When MgFeO<sub>4</sub>B warwickite is calculated with r2SCAN+U, the formation energy is -2.48 eV per atom.
When Hf<sub>3</sub>As<sub>2</sub> [Pnma] is calculated with r2SCAN meta-GGA, the formation energy is -1.02 eV per atom.
We ran r2SCAN meta-GGA on ZrTe<sub>4</sub> [I4<sub>1</sub>/amd] and found that its formation energy is -0.46 eV per atom.
When Sc3MgNi4 [R-3m] is calculated with r2SCAN meta-GGA, the formation energy is -0.39 eV per atom.
When Mg(SH)Cl [P63mc] is calculated with r2SCAN+rVV10, the formation energy is -1.29 eV per atom.
We ran r2SCANh on Al2SbP [I-42d] and found that its formation energy is -0.50 eV per atom.
Measurements on Re2N (phase not stated) find a formation enthalpy of 4.1 kJ/mol (298 K). We ran r2SCAN meta-GGA on Re<sub>2</sub>N [P6<sub>3</sub>/mmc] and found that its formation energy is -0.05 eV per atom.
When AlPd<sub>5</sub>I<sub>2</sub> [I4/mmm] is calculated with r2SCAN+rVV10, the formation energy is -0.43 eV per atom.
We ran r2SCAN meta-GGA on Sc<sub>3</sub>BiTe<sub>2</sub> [R-3m] and found that its formation energy is -1.18 eV per atom.
We ran r2SCAN meta-GGA on Sr4Zn3Ge [C2/m] and found that its formation energy is -0.36 eV per atom.
When Bi<sub>3</sub>SbTe<sub>2</sub> [C2/c] is calculated with r2SCAN+rVV10, the formation energy is -0.05 eV per atom.
We ran r2SCAN meta-GGA on CuLuAs<sub>2</sub> [P4/nmm] and found that its formation energy is -0.85 eV per atom.
We ran DFT (PBEsol) on Nb<sub>2</sub>Ta<sub>2</sub>Ti [C2/m] and found that its formation energy is 0.02 eV per atom.
We ran r2SCAN meta-GGA on Sn<sub>3</sub>Te<sub>4</sub> [R-3m] and found that its formation energy is -0.23 eV per atom.
We ran r2SCAN meta-GGA on Ba<sub>3</sub>NF<sub>3</sub> [Pm-3m] and found that its formation energy is -2.79 eV per atom.
We ran r2SCAN meta-GGA on SnRh<sub>2</sub>Ba<sub>2</sub> [Immm] and found that its formation energy is -0.45 eV per atom.
When Hf4C3 [R-3m] is calculated with r2SCAN meta-GGA, the formation energy is -0.96 eV per atom.
When In<sub>5</sub>Te [P-1] (no spin) is calculated with r2SCAN+rVV10, the formation energy is -0.11 eV per atom.
We ran HSE06 hybrid DFT on Al<sub>2</sub>CTe [I-42d] and found that its formation energy is -0.25 eV per atom.
We ran r2SCAN meta-GGA on AgBC<sub>4</sub>N<sub>4</sub> [P-43m] and found that its formation energy is 0.30 eV per atom.
We ran r2SCAN meta-GGA on Ga<sub>3</sub>Sc<sub>2</sub>Gd<sub>3</sub>O<sub>12</sub> [Ia-3d] and found that its formation energy is -3.22 eV per atom.
We ran r2SCAN meta-GGA on AlRhCa [Pbcm] and found that its formation energy is -0.72 eV per atom.
We ran r2SCAN meta-GGA on Sc3Rh4Zn [R-3m] and found that its formation energy is -0.97 eV per atom.
We ran r2SCAN meta-GGA on CuAg<sub>2</sub>AsS<sub>4</sub> [Pmn2<sub>1</sub>] and found that its formation energy is -0.18 eV per atom.
We ran optB86b-vdW on Ti<sub>4</sub>As<sub>3</sub> [I-43d] and found that its formation energy is -0.94 eV per atom.
We ran HSE06 hybrid DFT on Hg<sub>3</sub>Se<sub>2</sub>S [Cc] and found that its formation energy is -0.29 eV per atom.
When Bi2TiO5 [Cmc21] is calculated with HSEsol, the formation energy is -1.98 eV per atom.
When TaVC [P3m1] is calculated with r2SCAN+rVV10, the formation energy is -0.59 eV per atom.
We ran r2SCAN+rVV10 on Ca<sub>5</sub>B<sub>3</sub>O<sub>9</sub>F [Cm] and found that its formation energy is -3.27 eV per atom.
When HfAsTe [Immm] is calculated with r2SCAN+rVV10, the formation energy is -0.93 eV per atom.
We ran r2SCAN meta-GGA on InLa<sub>3</sub>Te<sub>6</sub> [Cmc2<sub>1</sub>] and found that its formation energy is -1.51 eV per atom.
We ran r2SCAN meta-GGA on YB<sub>6</sub> [Pm-3m] and found that its formation energy is -0.47 eV per atom.